## tetragonal LaSi2TaO8 [I-4m2, #119]
MACE-MPA-0 (machine-learned potential) results
V/N: 12.1 Å3/atom

## rhombohedral Y2GaAlO6 [R3, #146]
PBEsol results
calculated E_g: 4.33 eV

## ZnNiSi2O6 [C2/c]
PBE results
net magnetic moment μ: 0.20 μ_B/atom

## Ga2Al5As7 [C2], C2 order with 43% unlike pairs
HSE06@PBE results
calculated E_g: 2.08 eV

## monoclinic AsTaBr8 [P2/m, #10]
PBE+D3(BJ) results
m_e*: 0.46 m0

## tetragonal aluminium antimonide (AlSb) [P4/mmm, #123]
SCAN results
remark: doubtful
mean density of states in a window of roughly ±0.2 eV centred on E_F: 0.466 states/eV per atom
mean Fermi velocity ⟨v_F⟩: 9.780 10⁵ m/s

## monoclinic ZrSnO4 [C2, #5], +1.5% biaxial strain in the (001) plane
MACE-MPA-0+D3(BJ) (machine-learned potential) results
E_strain: 0.760 meV atom⁻¹
mean in-plane stress (negative in compression): 0.355 GPa

## monoclinic Cd3HgS2Se2 [Pm, #6]
PBE results
remark: doubtful: the gap is so narrow that the bands may be inverted
directionally averaged hole effective mass (harmonic mean): 0.114 m0

## tetragonal ordered Zr0.5Hf0.5N [P4/mmm, #123], on the lattice of ZrTiN2
MACE-MPA-0 (machine-learned potential) results
bulk modulus: 397 GPa

## trigonal HfSi5C3Ge3 [P3m1, #156]
PET-OMat-S (machine-learned potential) results
ΔH_f: 0.09 eV per atom

## trigonal ZrSnTe4 [P-3m1, #164], +1% biaxial strain in the (0001) plane
r2SCAN+D3(BJ) results
strain along the (0001) plane normal: -0.998 %

## monoclinic RuFeTe4 [P2/m, #10], +2% uniaxial strain along [010], other dimensions held
PBEsol results
E_strain: 5.395 meV atom⁻¹
uniaxial stress σ (positive in tension): 3.998 GPa

## trigonal Ge2SbBiTe5 [P3m1, #156]
PBE+SOC results
remark: doubtful: it includes the strain energy of another functional's geometry
ΔH_f: -0.12 eV per atom

## B2 TiRu [Pm-3m, #221], +2.4% uniaxial strain along [110], other dimensions held
PBE results
lowest zone-center optical phonon frequency (negative if imaginary): 200.8 cm-1

## monoclinic WMo3S6Se2 [Pm, #6]
r2SCAN+D3(BJ) results
V/N: 18.6 Å3/atom

## PdCr2RuP4 [P-3m1]
MACE-MPA-0 (machine-learned potential) results
ΔH_f: -0.41 eV per atom

## MoCr3O8 [P2/m]
PBEsol results
net magnetic moment μ: 0.59 μ_B/atom

## monoclinic ordered Sn0.4Si0.6 [C2/m, #12]
r2SCAN results
ΔH_f: 0.12 eV per atom

## L10 PdZn [P4/mmm], -2% uniaxial strain along [100]
PBEsol results
mean density of states in a window of roughly ±0.2 eV centred on E_F: 0.209 states/eV per atom
mean Fermi velocity ⟨v_F⟩: 11.15 10⁵ m/s
E_strain: 3.061 meV atom⁻¹
uniaxial stress σ (positive in tension): -3.431 GPa

## tetragonal ordered Ti0.5Zr0.5N [P4/mmm, #123]
PBE results
volumetric mass density: 6.286 g/cc
mean distance to the closest neighbouring atom: 2.222 angstrom
lattice parameter a: 3.151 angstrom
c-axis lattice parameter: 4.445 angstrom
⟨d⟩ from the Ti site to its 6 NNs: 2.226 angstrom

## thortveitite-type YDS
PET-OMat-S+D3(BJ) (machine-learned potential) results
remark: without LO-TO splitting
highest Γ-point phonon frequency: 1065 cm-1

## monoclinic Cs2PNO6 [Pm, #6], +1% biaxial strain in the (100) plane
PET-MAD-S 1.6 (machine-learned potential) results
remark: doubtful: it relaxed to a cell whose proportions differ from the given one's by over 8%
E_strain: 0.169 meV atom⁻¹
mean in-plane stress (negative in compression): 0.121 GPa

## orthorhombic Ag5CuSn2 [Pmm2, #25], -1.5% uniaxial strain along [100]
PBEsol results
lattice parameter a: 4.641 angstrom
unit-cell parameter b: 5.844 angstrom
c-axis lattice parameter: 5.136 angstrom
volumetric mass density: 10.02 g/cc
mean distance to the closest neighbouring atom: 2.858 angstrom
minimum distance from Ag to its nearest neighbors: 2.843 angstrom

## trigonal ordered Mg0.125Zn0.875S [P3m1, #156]
PBE results
m_e*: 0.18 m0